DFT results

compound, symmetry, functional, remark, ΔH_mix relative to HfTaGa (Ima2) and HfTaSi (Ima2) [meV atom⁻¹]
Hf2Ta2GaSi, C2, LDA, doubtful: it includes the strain energy of another functional's geometry, -1.613